First-principles data

At the PET-OMat-S (machine-learned potential) level, Y3RhZn2 (space group P4/mmm) shows a bulk modulus of 70 GPa. According to MACE-MPA-0 (machine-learned potential), Ga₂B₄As₃Sb₃ (space group P3m1) has a bulk modulus of 94 GPa. According to GGA-PBEsol, α-anhydrous cadmium sulfate (space group Pmn2₁) has a bulk modulus of 62 GPa. At the GGA-PBEsol level, AlSc4InN6 (space group P3m1) shows a bulk modulus of 213 GPa.